{"formula": "CH3C/η2-CuAl(001) (Al/Cu-terminated, b < c < a setting)", "case": "1.23 nm² surface supercell", "xc": "optB88-vdW//rev-vdW-DF2", "remark": "not checked against measurements; the surface itself rearranges", "average formation energy per adsorbate at a coverage of 4.9 nm⁻², relative to gas-phase CH4 and H2 [eV]": 2.10, "average formation energy per adsorbate at a coverage of 5.7 nm⁻², relative to gas-phase CH4 and H2 [eV]": 2.19, "average formation energy per adsorbate at a coverage of 8.1 nm⁻², relative to gas-phase CH4 and H2 [eV]": 2.37, "average formation energy per adsorbate at a coverage of 8.9 nm⁻², relative to gas-phase CH4 and H2 [eV]": 2.55}
{"formula": "acac/Ir(100)", "case": "1.86 nm² cell, acac: acetylacetonate", "xc": "rev-vdW-DF2", "remark": "not checked against measurements", "average formation energy per adsorbate at a coverage of 4.3 nm⁻², relative to gas-phase CH4, H2O and H2 [eV]": 4.76}